{"formula": "ordered Cd0.25Hg0.25Zn0.5Se", "sg": "Amm2, #38", "xc": "PBEsol", "Debye temperature from elastic constants [K]": 206.0}
{"formula": "Sn2SiGe3", "sg": "P3m1, #156", "xc": "PBEsol", "Debye temperature from elastic constants [K]": 291.5}
{"formula": "PbB2HfSe6", "sg": "R-3, #148", "xc": "PBEsol", "Debye temperature from elastic constants [K]": 209.0}
{"formula": "Zr4CO3", "sg": "P2/m, #10", "xc": "PBEsol", "Debye temperature from elastic constants [K]": 611.0}
{"formula": "Ba2Cu2In", "sg": "Immm, #71", "xc": "r²SCAN", "Debye temperature from elastic constants [K]": 163.5}
{"formula": "monoclinic lanthanum borate", "xc": "r²SCAN", "Debye temperature from elastic constants [K]": 424.2}
{"formula": "SrPbAlTaO6", "sg": "F-43m, #216", "xc": "PBEsol", "Debye temperature from elastic constants [K]": 515.5}
{"formula": "aluminum niobate", "sg": "P2/c, #13", "xc": "HISS", "Debye temperature from elastic constants [K]": 707.0}
{"formula": "PtSe", "sg": "P42/mmc, #131", "xc": "PBEsol", "Debye temperature from elastic constants [K]": 179.0}
{"formula": "ordered GaP0.8Sb0.2", "sg": "Cm, #8", "xc": "MACE-MPA-0 (machine-learned potential)", "Debye temperature from elastic constants [K]": 347.5}
{"formula": "KBeSb", "sg": "P63/mmc, #194", "xc": "PBEsol", "Debye temperature from elastic constants [K]": 291.5}
{"formula": "SrIrGe2", "sg": "R-3m, #166", "xc": "HSE06", "Debye temperature from elastic constants [K]": 240.7}
{"formula": "TlMgZnBO3Br2", "sg": "R3, #146", "xc": "PBEsol", "Debye temperature from elastic constants [K]": 203.1}
{"formula": "In2Ga5Sb4As3", "sg": "Cm", "xc": "PET-OMAD-S (machine-learned potential)", "Debye temperature from elastic constants [K]": 240.1}
{"formula": "ordered Mg0.5Hg0.25Zn0.25S", "sg": "P3m1, #156", "xc": "PBEsol", "Debye temperature from elastic constants [K]": 258.4}
{"formula": "BeCd3ZnTe5", "sg": "R3m, #160", "xc": "PBEsol", "Debye temperature from elastic constants [K]": 186.7}
{"formula": "MgCd2S2Se", "sg": "Imm2", "xc": "PBEsol", "Debye temperature from elastic constants [K]": 224.7}
{"formula": "CaZnOSe", "sg": "P63mc", "xc": "PBEsol+D3", "Debye temperature from elastic constants [K]": 336.7}
{"formula": "Sr2CaMgO4", "sg": "Cmmm", "xc": "rigid-ion Morse (force field)", "Debye temperature from elastic constants [K]": 442.1}
{"formula": "ordered Sc0.5In0.25Al0.25N", "sg": "R3m, #160", "xc": "PBEsol", "Debye temperature from elastic constants [K]": 738.0}
{"formula": "InGa2AsSb2", "sg": "Cm, #8", "xc": "PET-MAD-S 1.6 (machine-learned potential)", "Debye temperature from elastic constants [K]": 245.9}
{"formula": "ordered Ba0.5Sr0.5SeO4", "sg": "R-3, #148", "xc": "HSE06", "Debye temperature from elastic constants [K]": 264.6}
{"formula": "Be2Zn3Se4Te", "sg": "Imm2", "xc": "PBEsol", "Debye temperature from elastic constants [K]": 308.6}
{"formula": "Ta7WN8", "sg": "P-3m1", "xc": "MACE-MPA-0 (machine-learned potential)", "Debye temperature from elastic constants [K]": 500.8}